Computed values

We ran r²SCAN on the (210) facet of zinc-blende Ge<sub>0.5</sub>Si<sub>0.5</sub> and found that its surface energy is 1.38 J/m^2. We ran r²SCAN on a dilute Ni solute in NiRu7B16 (space group Imm2) and found that its dissolution energy of the dopant is 0.62 eV, its enthalpy of solution of the dopant at saturation is 1.12 eV, its ΔV per solute atom is -2.6 Å³ and its dopant–vacancy binding energy is 0.14 eV. We ran r2SCAN+rVV10 on TlInP2 (space group P-4m2) (face: (0 0 1)) and found that its Wulff-averaged surface energy is 0.73 J/m^2, its area fraction of the dominant facet family in the Wulff shape is 24 %, its ECS flatness is 1.08, its degree of elongation of the equilibrium particle shape is 1, its degree of sphericity of the equilibrium crystal habit is 0.96 and its 5 nm particle formation energy is 0.061 eV per atom. When the (100) facet of iron boride Fe<sub>4</sub>B (space group P-42<sub>1</sub>c) is calculated with r²SCAN, the surface energy is 2.29 J/m^2.